{"formula": "GaSnSe3", "sg": "P-31m", "case": "+1.5% biaxial strain in the (0001) plane", "xc": "DFT (LDA)", "density of states within about 0.2 eV of the Fermi energy [states/eV per atom]": 0.086, "strain energy per atom [meV/atom]": 4.645, "direction-averaged in-plane stress σip (positive for tension) [GPa]": 1.943}
{"formula": "Zr2S", "sg": "P6_3/mmc, hexagonal", "xc": "DFT (r2SCAN)", "lowest optical-branch frequency at the BZ center (negative for an imaginary mode) [cm^-1]": 85.33}
{"formula": "HfNbCSn", "sg": "P-6m2, hexagonal", "xc": "DFT (r2SCAN)", "basal-plane ρe-ph at 300 K [μΩ cm]": 31.23, "c-axis ρe-ph at 300 K [μΩ cm]": 98.72, "electron-phonon coupling constant λ": 0.898, "mean free path le of conduction electrons at 300 K [nm]": 3.825}
{"formula": "LiTlS", "sg": "P3m1", "xc": "PET-OMat-S (machine-learned potential)", "mean atomic volume [Å³/atom]": 25.5}
{"formula": "rhombohedral V2O3", "case": "ε_biax = -1% in the (11-20) plane", "xc": "DFT (r2SCAN)", "remark": "doubtful", "lowest optical-branch frequency at the BZ center (negative for an imaginary mode) [cm^-1]": 108.6}
{"formula": "In3ZnAsTe4", "sg": "P1, triclinic", "xc": "HSEsol", "theoretical smallest direct gap [eV]": 1.335}
{"formula": "ZrAl2PbO6", "sg": "P-3m1, trigonal", "xc": "MACE-MPA-0 (machine-learned potential)", "bulk modulus B [GPa]": 135}
{"formula": "TlCsI2", "sg": "R3m, rhombohedral", "xc": "PET-MAD-S 1.6 (machine-learned potential)", "bulk modulus B [GPa]": 12}